First-principles data

r²SCAN predicts that an O atom (bonded to 2 In and 2 Zn; 2.82 Å from the defect) at an O vacancy holding one H (charge +1; as H on metal; the missing O was bonded to 3 In and 1 Ga; nearest metals In at 2.1 Å, In at 2.2 Å, Ga at 2.3 Å, In at 2.3 Å and Ga at 3.3 Å) in glassy InGaZnO4 (remark: such values missed their lab check; a learned potential made the glass) has a ¹⁷O NMR quadrupolar coupling parameter C_Q of 2.72 MHz and an EFG asymmetry parameter η of 0.43.